Computed values

| Formula | Space group | Case | Functional | Remark | Result |
|---|---|---|---|---|---|
| SrLa2Cu | P4mm | - | HSE03 | - | density of states within about 0.2 eV of the Fermi level 1.021 states/eV per atom; mean Fermi velocity 2.645 10⁵ m/s |
| orthorhombic TiPd martensite | - | +2.4% equibiaxial strain in (100) | HSE06 | - | density of states within about 0.2 eV of the Fermi level 0.745 states/eV per atom; mean Fermi velocity 3.645 10⁵ m/s; energy relative to the unstrained cell 12.65 meV/atom; mean in-plane stress, positive in tension 5.197 GPa |
| SrNiAuCd | #160 | +3% equibiaxial strain in (11-20) | TASK | - | density of states within about 0.2 eV of the Fermi level 0.374 states/eV per atom; mean Fermi velocity 6.057 10⁵ m/s |
| SnReS2Se2 | #187 | - | HSE06 | - | density of states within about 0.2 eV of the Fermi level 0.304 states/eV per atom |
| Sc2ZrMg | #47 | - | HSE06 | doubtful: the average over energy may be far from the value at the Fermi level itself, and can even change the other way | density of states within about 0.2 eV of the Fermi level 1.178 states/eV per atom |
| MAX-phase Mo2GaC | - | +2% equibiaxial strain in (0001) | r2SCAN+rVV10 | - | density of states within about 0.2 eV of the Fermi level 0.537 states/eV per atom; energy relative to the unstrained cell 6.670 meV/atom; mean in-plane stress, positive in tension 4.021 GPa |
| SrRh2Zn | #166 | - | r2SCAN | - | density of states within about 0.2 eV of the Fermi level 0.682 states/eV per atom; mean Fermi velocity 2.484 10⁵ m/s; Drude plasma energy (mean over directions) 2.537 eV; Drude plasma energy (in the basal plane) 2.985 eV; Drude plasma energy (along c) 1.219 eV; resistivity times mean free path, ρλ (mean over directions) 24.12 10⁻¹⁶ Ω m² |
| cobalt monogermanide | #62 | -1% equibiaxial strain in (010) | MS-B86bl | - | density of states within about 0.2 eV of the Fermi level 0.766 states/eV per atom |
| HfPt3 | Pm-3m | on the lattice of VPt3 | PBEsol | - | density of states within about 0.2 eV of the Fermi level 0.072 states/eV per atom |
| MnCo2Sn3 | Cmmm | +2% biaxial strain in the (100) plane, other dimensions held | OFR2 | - | density of states within about 0.2 eV of the Fermi level 0.577 states/eV per atom; spin polarisation near the Fermi level 20.74 %; largest spin moment on one atom 3.101 μB |
| Hf3SSe4Te | #156 | uniaxial ε_[11-20] = +1%, ε_⊥ = 0 | r2SCAN+D3(BJ) | - | density of states within about 0.2 eV of the Fermi level 0.141 states/eV per atom; energy relative to the unstrained cell 0.961 meV/atom; uniaxial stress, positive in tension 1.178 GPa |
| CoBiS | #31 | +2.25% biaxial strain parallel to (010), zero out-of-plane strain | r2SCAN+SOC | - | density of states within about 0.2 eV of the Fermi level 0.271 states/eV per atom; energy relative to the unstrained cell 13.19 meV/atom; mean in-plane stress, positive in tension 4.891 GPa |
| LaPtSb | P63mc | - | WC | - | density of states within about 0.2 eV of the Fermi level 0.337 states/eV per atom |
| CaLaAuIn | #216 | - | SCAN | - | density of states within about 0.2 eV of the Fermi level 0.546 states/eV per atom; mean Fermi velocity 5.684 10⁵ m/s |
| ScPdAg | Cmcm | on the lattice of ScPdZn | r2SCAN | - | density of states within about 0.2 eV of the Fermi level 0.545 states/eV per atom; Drude plasma energy (mean over directions) 4.834 eV; resistivity times mean free path, ρλ (mean over directions) 12.18 10⁻¹⁶ Ω m² |
| V2Se | #129 | - | HSE06+D3(BJ) | - | density of states within about 0.2 eV of the Fermi level 0.467 states/eV per atom |
| Heusler TiCu2Al | - | uniaxial strain ε = +3% along [110] | SCAN | - | density of states within about 0.2 eV of the Fermi level 0.406 states/eV per atom; mean Fermi velocity 5.181 10⁵ m/s |
| AgCu2Bi | #59 | - | r2SCAN+SOC | - | density of states within about 0.2 eV of the Fermi level 0.302 states/eV per atom |
| SrMgScPt2 | #119 | - | LDA | - | density of states within about 0.2 eV of the Fermi level 0.450 states/eV per atom |
| HfZrMoCu | #216 | - | PBEsol | - | density of states within about 0.2 eV of the Fermi level 0.705 states/eV per atom; mean Fermi velocity 4.243 10⁵ m/s; shear modulus (Hill average) 59.43 GPa; Young's modulus (Hill average) 158.0 GPa; elastic constant C11 215.1 GPa; elastic constant C12 124.0 GPa |
| La2SbTe | #160 | - | optB88-vdW | - | density of states within about 0.2 eV of the Fermi level 0.708 states/eV per atom; mean Fermi velocity 3.112 10⁵ m/s |
| CaZn2SiAs | #107 | - | LDA | - | density of states within about 0.2 eV of the Fermi level 0.303 states/eV per atom |
| ZrTi2N | Cmmm | on the lattice of ZrTi2O | r2SCAN+rVV10+SOC | - | density of states within about 0.2 eV of the Fermi level 0.426 states/eV per atom; mean Fermi velocity 3.843 10⁵ m/s |
| CrSn2 | I4/mmm | - | optB88-vdW | - | density of states within about 0.2 eV of the Fermi level 0.436 states/eV per atom; mean Fermi velocity 1.779 10⁵ m/s; shear modulus (Hill average) 55.36 GPa; Young's modulus (Hill average) 139.7 GPa; elastic constant C11 162.6 GPa; elastic constant C12 70.54 GPa |
| Y3ScCu4 | P4/mmm | - | r2SCAN | - | density of states within about 0.2 eV of the Fermi level 0.579 states/eV per atom |
| TiNb2TaC3 | #160 | - | PBEsol | - | density of states within about 0.2 eV of the Fermi level 0.494 states/eV per atom |
| CaTaP2 | #166 | - | PBEsol | - | density of states within about 0.2 eV of the Fermi level 0.493 states/eV per atom; mean Fermi velocity 4.534 10⁵ m/s; shear modulus (Hill average) 64.25 GPa; Young's modulus (Hill average) 160.3 GPa; elastic constant C11 189.8 GPa; elastic constant C12 49.16 GPa |
| Sr2MnO3 | #71 | uniaxial strain ε = -1% along [010] | PBEsol+SOC | - | density of states within about 0.2 eV of the Fermi level 0.185 states/eV per atom; largest spin moment on one atom 3.143 μB; largest orbital moment on one atom, in size 0.024 μB |
| TiMoGe2 | #44 | - | PBEsol | - | density of states within about 0.2 eV of the Fermi level 0.692 states/eV per atom; mean Fermi velocity 3.910 10⁵ m/s; shear modulus (Hill average) 58.04 GPa; Young's modulus (Hill average) 155.9 GPa; Drude plasma energy (mean over directions) 4.866 eV; resistivity times mean free path, ρλ (mean over directions) 10.56 10⁻¹⁶ Ω m² |
| W3Rh | #71 | lattice fixed to that of W3Ag | LDA | - | density of states within about 0.2 eV of the Fermi level 0.973 states/eV per atom; mean Fermi velocity 3.377 10⁵ m/s |
| Hf2Au2CuZnAl2 | P-4m2 | - | LDA | - | density of states within about 0.2 eV of the Fermi level 0.351 states/eV per atom |
| Ti2Nb2N3 | #139 | lattice fixed to that of Ti2Mo2N3 | vdW-DF-cx | - | density of states within about 0.2 eV of the Fermi level 0.455 states/eV per atom |